Calculated properties

When 3C-silicon carbide (F$\bar{4}$3m) is calculated with AFQMC on cohesion (with the RPA's size correction), the cohesive energy by AFQMC is 6.47 eV per atom and the share of the cohesive energy that comes from correlation is 31 %. Experimentally, SiC (F-43m) has a cohesive energy of 6.34 eV per atom (β (cubic)).

We ran AFQMC on cohesion (with the RPA's size correction) on c-boron phosphide and found that its cohesive energy by AFQMC is 5.26 eV per atom and its share of the cohesive energy that comes from correlation is 35 %. Measurements on it find a cohesive energy of 5.04 eV per atom (heats of formation).

When yttrium carbodiimide (C2/m) is calculated with AFQMC on cohesion (with the RPA's size correction), the cohesive energy by AFQMC is 6.37 eV per atom and the share of the cohesive energy that comes from correlation is 36 %.

When NaLi3Sr2S4 (P3m1) is calculated with AFQMC on cohesion (with the RPA's size correction), the cohesive energy by AFQMC is 3.95 eV per atom.

When LiSbSe$_2$ (Cm) is calculated with AFQMC on cohesion (with the RPA's size correction), the cohesive energy by AFQMC is 3.06 eV per atom and the share of the cohesive energy that comes from correlation is 56 %.

When KMoAsS (R3m) is calculated with AFQMC on cohesion (with the RPA's size correction), the cohesive energy by AFQMC is 4.12 eV per atom and the share of the cohesive energy that comes from correlation is 79 %.

We ran AFQMC on cohesion (with the RPA's size correction) on LiPN$_2$ (P4$_1$2$_1$2) and found that its cohesive energy by AFQMC is 4.63 eV per atom and its share of the cohesive energy that comes from correlation is 45 %.

We ran AFQMC on cohesion (with the RPA's size correction) on Ruddlesden-Popper Sr2ZrO4 (I4/mmm) and found that its cohesive energy by AFQMC is 6.31 eV per atom and its share of the cohesive energy that comes from correlation is 32 %.

When YAgOTe (P4/nmm) is calculated with AFQMC on cohesion (with the RPA's size correction), the cohesive energy by AFQMC is 5.14 eV per atom and the share of the cohesive energy that comes from correlation is 36 %.

When beryllium molybdate (I$\bar{4}$) is calculated with AFQMC on cohesion (with the RPA's size correction), the cohesive energy by AFQMC is 5.74 eV per atom and the share of the cohesive energy that comes from correlation is 46 %.

We ran AFQMC on cohesion (with the RPA's size correction) on BeCN2 (Pbcm) and found that its cohesive energy by AFQMC is 5.74 eV per atom and its share of the cohesive energy that comes from correlation is 35 %.

When Be$_2$SiON$_2$ (Cmc2$_1$) is calculated with AFQMC on cohesion (with the RPA's size correction), the cohesive energy by AFQMC is 5.97 eV per atom and the share of the cohesive energy that comes from correlation is 30 %.

When beryllium phosphide (P$\bar{4}$2$_1$m) is calculated with AFQMC on cohesion (with the RPA's size correction), the cohesive energy by AFQMC is 3.87 eV per atom and the share of the cohesive energy that comes from correlation is 37 %.

When Mg$_3$HgO$_4$ (Pmn2$_1$) is calculated with AFQMC on cohesion (with the RPA's size correction), the cohesive energy by AFQMC is 4.29 eV per atom and the share of the cohesive energy that comes from correlation is 37 %.

We ran AFQMC on cohesion (with the RPA's size correction) on kesterite-type copper zinc silicon sulfide and found that its cohesive energy by AFQMC is 3.92 eV per atom and its share of the cohesive energy that comes from correlation is 44 %.

We ran AFQMC on cohesion (with the RPA's size correction) on RbAl(SeO$_4$)$_2$ (P$\bar{3}$) and found that its cohesive energy by AFQMC is 4.18 eV per atom and its share of the cohesive energy that comes from correlation is 51 %.

When Si3PCl (P21/m) is calculated with AFQMC on cohesion (with the RPA's size correction), the cohesive energy by AFQMC is 4.20 eV per atom and the share of the cohesive energy that comes from correlation is 40 %.

We ran AFQMC on cohesion (with the RPA's size correction) on BiGeSbO$_6$ (P312) and found that its cohesive energy by AFQMC is 4.50 eV per atom and its share of the cohesive energy that comes from correlation is 54 %.

When HgGaTeSeI (Cm) is calculated with AFQMC on cohesion (with the RPA's size correction), the cohesive energy by AFQMC is 2.42 eV per atom and the share of the cohesive energy that comes from correlation is 53 %.

We ran AFQMC on cohesion (with the RPA's size correction) on magnesium tetraboride (Pnma) and found that its cohesive energy by AFQMC is 5.25 eV per atom and its share of the cohesive energy that comes from correlation is 28 %.

When YNb$_3$O$_6$ (P$\bar{6}$2m) is calculated with AFQMC on cohesion (with the RPA's size correction), the cohesive energy by AFQMC is 7.24 eV per atom and the share of the cohesive energy that comes from correlation is 45 %.

When LiBe$_2$AlO$_4$ (P3m1) is calculated with AFQMC on cohesion (with the RPA's size correction), the cohesive energy by AFQMC is 5.92 eV per atom and the share of the cohesive energy that comes from correlation is 27 %.

We ran AFQMC on cohesion (with the RPA's size correction) on Ba$_3$CaO$_4$ (Amm2) and found that its cohesive energy by AFQMC is 5.10 eV per atom and its share of the cohesive energy that comes from correlation is 39 %.

We ran AFQMC on cohesion (with the RPA's size correction) on molybdenum dinitride (P$\bar{6}$m2) and found that its cohesive energy by AFQMC is 5.76 eV per atom and its share of the cohesive energy that comes from correlation is 79 %.